Calculated properties

Cu₃Pd₃Se₈ (space group R3̄m) was studied in r2SCAN meta-GGA, where its optical absorption per unit volume of a small spherical particle in water between 400 and 700 nm equals 23 μm²/μm³ and its optical absorption per unit volume of a small spherical particle in water between 700 and 1350 nm equals 5.6 μm²/μm³. BaPd2BiSb (space group P21/m) was studied in r2SCAN+rVV10, where its barium 5p occupation number per atom equals 6.0, its occupied Ba 5p band center relative to the Fermi level equals -13.51 eV, its palladium 4d occupation number per atom equals 9.4, its occupied Pd 4d band center relative to the Fermi level equals -3.04 eV, its bismuth 6s occupation number per atom equals 1.8 and its occupied Bi 6s band center relative to the Fermi level equals -11.02 eV. LaTi₁₁O₂₀ (space group P1̄) was studied in r2SCAN+U, where its lanthanum 5d occupation number per atom equals 1.0, its centroid of the occupied La 5d PDOS (E_VBM = 0) equals -5.57 eV, its lanthanum 4f occupation number per atom equals 0.2, its centroid of the occupied La 4f PDOS (E_VBM = 0) equals -4.58 eV, its titanium 3d occupation number per atom equals 2.0 and its centroid of the occupied Ti 3d PDOS (E_VBM = 0) equals -4.46 eV. B2 CoGa (space group Pm-3m) was studied in r2SCAN meta-GGA, where its bulk elastic modulus equals 186 GPa.